4H-SiC (space group No. 186), substitutional ruthenium on the carbon site, 4H, C(k) site, neutral charge state by PBEsol (partly with r²SCAN force constants) + T-matrix (remark: not checked against measurements; from a small supercell, whose images affect the defect strongly) => lowest resonant phonon-scattering frequency (sharp or broad, from the scattering phase shifts) 1.9 THz
β-ZrF$_{4}$(100) plus one ZrF$_{4}$ formula unit, reaction Zr* + 4 F* + 2 N2H4(g) → ZrF4(N2H4)2(g) at the added Zr atom (originally bonded to 6 F), lateral cell area of 1.54 nm² by HSE06-D3(BJ)//r²SCAN+rVV10 (remark: not checked against measurements) => overall reaction energy per atom removed -0.42 eV
alpha-GaN, defect pair of substitutional zinc on the gallium site and substitutional magnesium on the gallium site, charge 0, spin 1, about Cs symmetry, nucleus: Ga with 4 N at 1.93 to 1.95 Å, 3.76 Å from the atom with the most spin, mean of 2 alike by HSE06 (remark: probably depends on the cell's size) => quadrupole coupling eQVzz/h of ⁶⁹Ga -5.28 MHz, field-gradient asymmetry η 0.65, net spin on the atom (in its Voronoi cell) -0.003 electrons, net s spin on the atom (in its PAW sphere) -0.003 electrons, net p spin on the atom (in its PAW sphere) -0.002 electrons, net d spin on the atom (in its PAW sphere) 0.005 electrons
Ga$_{2}$O$_{3}$ with an amorphous structure, O atom (bonded to 3 Ga; 3.56 Å from the defect) at interstitial H (charge -1; as a hydroxyl; nearest metals Ga at 2.5 Å, Ga at 2.5 Å, Ga at 2.8 Å, Ga at 2.9 Å and Ga at 3.1 Å) by r2SCAN (remark: not checked against measurements; a learned potential made the glass; metals trap two of the electrons; without the cell's charged background, about 0.2 eV higher per unit of positive charge; with the core hole its sign may differ) => initial-state O 1s binding-energy shift (relative to its element's mean in the defect-free film) 0.18 eV, initial-state O 1s binding-energy shift (relative to the same atom without the defect) 0.01 eV
MoCp2Cl2 adsorbed on Mo(110) precovered with 11.4 O per nm², simulation cell of 1.75 nm² in the surface plane by rev-vdW-DF2 (remark: this method missed its lab check on clean surfaces; an adsorbed state may be short-lived; it may split as it lands; the layer has a lower arrangement that the search missed; it binds differently on the clean surface) => change in adsorption energy from the clean surface (positive if weaker) 0.57 eV
diamond cubic Si, defect pair of interstitial oxygen and a substitutional zinc dopant, spin magnetic moments of 1 and 0 μB in charge states -1 and -2, respectively by DD-r²SCAN + one-dimensional multiphonon theory with HSE06 coupling (remark: the pair isn't bound at some charges; one vibration describes it poorly; such values missed their lab check badly, and real capture can be far faster) => direct multiphonon capture cross-section at 300 K (electron capture at charge -1) 3.8e-16 cm²
amorphous indium-gallium oxide (1:2 In:Ga), Ga atom (neighbours O at 1.80, 1.83 and 1.85 Å; H at 1.70 Å; nearest metal Ga at 3.03 Å; 1.7 Å from the defect) at an O vacancy holding one H (charge +1; as H on metal; the missing O was bonded to 1 In and 3 Ga; nearest metals Ga at 1.9 Å, Ga at 1.9 Å, Ga at 2.4 Å, In at 2.7 Å and Ga at 3.2 Å) by r2SCAN (remark: such values missed their lab check; a learned potential made the glass) => quadrupole coupling C_Q of ⁷¹Ga 16.9 MHz, field-gradient asymmetry η 0.10
Al$_{2}$SiO$_{5}$-on-GaN heterostructure with (0001) substrate orientation, N atom (bonded to 4 Ga at 1.92 to 2.00 Å; 2.0 Å from the defect's centre; 1.5 Å into the GaN from the interface at the Ga face (0001) of GaN) at a Ga dangling bond (backed by three N) (charge 0; spin moment 1 μB; 0.8 Å into the GaN from the interface at the Ga face (0001) of GaN) in a stack by r²SCAN ΔSCF on HSE06 geometries (remark: atoms' shifts narrowly missed their lab check; one small model of the interface; the mean of any spin-split line) => core-level N 1s binding-energy shift (relative to the same atom without the defect) 0.00 eV
F transport along the (20$\bar{2}$1)/[1$\bar{2}$10] symmetric tilt grain boundary in hexagonal close-packed Ru by RPBE (remark: the same calculation in r2SCAN missed its lab check) => segregation energy from its most stable site in bulk Ru (negative if bound) -1.53 eV
H-capped Ge(111) (every first-layer Ge bearing a single H), ordered monolayer of the alkyne C14H26 (Ge-H* + R-C≡CH → Ge-CH=CHR*, R = dodecyl), 3.61 molecules/nm², 1 per cell by r²SCAN+rVV10 on rev-vdW-DF2 geometries (remark: not checked against measurements) => reaction energy per molecule (from the uncoated surface and the gas, negative if favourable) -2.97 eV
unpassivated InP(110) surface, etch step *PH2 + *PH → *P + PH3(g) (PH3 forming from PH2 and a neighbouring PH; once the site has reacted with 3 HCl), lateral cell area of 1.47 nm² by ωB97M-V//r²SCAN+rVV10 (remark: not checked against measurements; other bonds change too; the initial surface may have a lower form; the reference surface relaxed to a lower form) => reaction energy (to the separated products, at the best site found) 0.92 eV
amorphous 1:1:2 indium-gallium-zinc oxide, O atom (bonded to 1 In, 1 Ga and 2 Zn; to 1 Ga and 2 Zn without the defect; 3.65 Å from the defect) at an O vacancy (charge +2; the missing O was bonded to 2 In and 2 Zn; nearest metals Zn at 1.8 Å, In at 2.3 Å, In at 2.3 Å, Zn at 2.8 Å and Ga at 3.3 Å) by r2SCAN (remark: such values missed their lab check; a learned potential made the glass) => quadrupole coupling C_Q of ¹⁷O -1.53 MHz, field-gradient asymmetry η 0.32